Q: What does transition-state theory on HSE06-D3(BJ)//r²SCAN+rVV10 with a ωB97M-V cluster correction give for the etch step (*O)3SiF + HF(g) + HF(g) → (*O)2SiF2 + *OH + HF(g) (HF breaking the Si-O back bond, with a second HF as the proton's relay) on SiO2 (amorphous, free surface OH: 1.4 nm⁻²) (at the Si that starts bonded to F at 1.58, O at 1.63, O at 1.63 and O at 1.65 Å, whose 1.65 Å bond breaks, 1.45 nm² cell) (remark: r2SCAN+rVV10 missed its lab check on barriers; a lower adsorbed state, with the proton already passed, may exist; a lower path may exist; one patch of a glass that a learned potential made; one site of one small amorphous model; other bonds change too; the surface is metastable, as it has a lower form)?
A: The log10 of the rate constant of crossing the barrier in s⁻¹ (from the adsorbed state, 25 °C) is -6.7, the log10 of the rate constant of crossing the barrier in s⁻¹ (from the adsorbed state, 250 °C) is 1.5 and the log10 of the rate constant of crossing the barrier in s⁻¹ (from the adsorbed state, 600 °C) is 5.8.

Task: estimate the r²SCAN molecular dynamics result for one impact of a neutral 15 eV Ar atom on bare Cu(111) surface (incident along the normal, aimed at a point 0.1 Å from the middle of the widest gap between the top atoms, on a line that passes 1.36 Å from Cu at the top and 1.47 Å from Cu at the top, slab at 0 K, depths below the host's highest atom, negative above it) (remark: one trajectory, not a mean).
Answer: gain in potential energy (at 65.5 fs) 8.40 eV, gain in potential energy (at 88.9 fs) 6.34 eV, gain in potential energy (at 110.4 fs) 7.98 eV, gain in potential energy (at 130.5 fs) 8.29 eV, gain in potential energy (at 150.5 fs) 7.92 eV and gain in potential energy (at 193.5 fs) 4.18 eV

Q: What does HISS + transition-state theory with a kT/h prefactor give for near-interface trivalent silicon (two Si back bonds, one O back bond), Al2O3 on Si(001) (0.6 Å into the Si from interface 1, the upper (001) face of Si against Al2O3, total charge 0, reaction: Si• + H2 → Si-H + H) (remark: one path at one site in one model; the released atom ends up bonded, not free; may include a change elsewhere in the stack; the same calculation in HSE06 missed its lab check)?
A: The log10 of the zero-point-corrected forward rate per second (at 125 °C) is 3.1 and the log10 of the zero-point-corrected forward rate per second (at 400 °C) is 7.3.

Q: What does PBE0-D3(BJ)//ωB97X-D3(BJ) give for the gas-phase dissociative electron attachment e⁻ + WF5(NHtBu) → WF4(NHtBu) + F⁻ (remark: not checked against measurements)?
A: The thermochemical threshold energy at 0 K is 1.07 eV.

Task: estimate the LAK on r²SCAN geometries result for an In atom (bonded to 5 O; 3.58 Å from the defect) at an O vacancy holding one H (charge -1; as H on metal; the missing O was bonded to 1 In and 2 Ga; nearest metals Ga at 1.9 Å, In at 2.5 Å, Ga at 2.7 Å, In at 3.0 Å and In at 3.6 Å) in amorphous In-Ga-Zn oxide (In:Ga:Zn = 1:2:1) (remark: such values missed their lab check, which had only other elements; a learned potential made the glass; metals trap two of the electrons, and in HSE06 such forms are almost never as stable as charge +1; includes a lasting rearrangement of the glass).
Answer: quadrupole coupling C_Q of ¹¹⁵In -269 MHz

Task: estimate the r²SCAN+rVV10 result for a shorted capacitor of wurtzite AlN (0001) between C-ended TiC(111) electrodes (8 cation planes thick, rock-salt TiC strained to fit the film, abrupt single-domain model, planes counted from the interface that the polarization points away from) (remark: not checked against measurements).
Answer: out-of-plane polar cation-anion offset in cation plane 7 0.63 Å and out-of-plane polar cation-anion offset in cation plane 8 0.63 Å

Q: What does DFT-PBEsol give for P42/nmc tetragonal HfO2, Co on 3.12% of cation sites, compensating O vacancies on 1.56% of O sites (stress-free, one quasi-random Hf31CoO63 cell) (remark: not checked against measurements)?
A: The shortest edge of the pseudocubic cell is 5.053 Å, the middle edge of the pseudocubic cell is 5.053 Å and the longest edge of the pseudocubic cell is 5.160 Å.

Q: What does scalar-relativistic PBE0 give for the B + Nb system (two neutral atoms in free space) (lowest electronic state found, head-on collision, by centre-of-mass energy) (remark: not checked against measurements)?
A: The distance of closest approach (at 1 eV) is 1.423 Å, the distance of closest approach (at 3 eV) is 1.354 Å, the distance of closest approach (at 10 eV) is 1.210 Å, the distance of closest approach (at 30 eV) is 1.022 Å, the distance of closest approach (at 100 eV) is 0.792 Å and the distance of closest approach (at 300 eV) is 0.577 Å.

Q: What does HISS give for V_O with added N near the a-Al2O3/a-InGaZnO4 interface (2.0 Å into the amorphous Al2O3 from interface 1) (remark: one site in one model; includes a wider rearrangement of the stack; the same calculation in HSE06 missed its lab check)?
A: The transition level above valence band of amorphous InGaZnO4 (+3/+2) is 2.02 eV and the transition level above valence band of amorphous InGaZnO4 (+2/-1) is 2.33 eV.

Task: estimate the r²SCAN + T-matrix result for P on N's site in wurtzite GaN (P63mc) (neutral) (remark: not checked against measurements).
Answer: resonant phonon-scattering frequency 4.0 THz

Q: What does r²SCAN-D4//ωB97X-D3(BJ) give for the gas-phase dissociative ionization e⁻ + TaCl5(AsH3) → TaCl4(AsH3)⁺ + Cl + 2 e⁻ (remark: not checked against measurements)?
A: The thermochemical threshold energy at 0 K is 10.48 eV.

Task: estimate the DFT-HSE06 result for an iron atom occupying a silicon lattice site (Fe(Si)) in 4H-SiC (on the 2b site with 4 C neighbours at a mean 1.89 Å) (remark: a charge may not be stable; this method missed its lab check).
Answer: lowest stable charge -2 e